| Crystal | Symmetry | System | Theory | Result |
|---|---|---|---|---|
| Rh3PtCu4 | P2/m | P = 8 GPa | OFR2 | density of states within about 0.2 eV of the Fermi energy 0.868 states/eV per atom |
| Ti4InSiN2 | P-6m2 | - | v2-sregTM | density of states within about 0.2 eV of the Fermi energy 0.523 states/eV per atom |
| CaMg3La2Pt4 | C222 | - | HISS | theoretical band gap Eg 0.00 eV |
| C6H5IN2 | P-1 | at 4 GPa | HSE06+D3 | theoretical band gap Eg 2.05 eV |